DFT results

DFT (r2SCAN) run on hexagonal CaLaNi6Pt2B2 (P6/mmm) finished: 5d orbital population per La atom (occupied states) = 2.4, band center ε_5d − E_F of occupied La states = -3.62 eV, 4f orbital population per La atom (occupied states) = 0.3, band center ε_4f − E_F of occupied La states = -2.42 eV, 3d orbital population per Ni atom (occupied states) = 8.8, band center ε_3d − E_F of occupied Ni states = -2.15 eV
DFT (r2SCAN) run on orthorhombic YNiSn4 (Cmmm) finished: 4d orbital population per Y atom (occupied states) = 2.2, band center ε_4d − E_F of occupied Y states = -2.34 eV, 3d orbital population per Ni atom (occupied states) = 9.0, band center ε_3d − E_F of occupied Ni states = -2.31 eV, 5s orbital population per Sn atom (occupied states) = 1.4, band center ε_5s − E_F of occupied Sn states = -7.63 eV
r2SCAN+rVV10 run on triclinic Ag3AuTe2 (P-1) finished: 4d orbital population per Ag atom (occupied states) = 9.9, band center ε_4d − E_F of occupied Ag states = -4.22 eV, 5d orbital population per Au atom (occupied states) = 9.7, band center ε_5d − E_F of occupied Au states = -4.32 eV, 5s orbital population per Te atom (occupied states) = 1.9, band center ε_5s − E_F of occupied Te states = -11.31 eV
DFT (r2SCAN) run on rhombohedral SrMg4AgIn2 (R-3m) finished: 4d orbital population per Ag atom (occupied states) = 9.9, band center ε_4d − E_F of occupied Ag states = -5.51 eV, 5s orbital population per In atom (occupied states) = 1.6, band center ε_5s − E_F of occupied In states = -5.74 eV, 5p orbital population per In atom (occupied states) = 3.7, band center ε_5p − E_F of occupied In states = -2.07 eV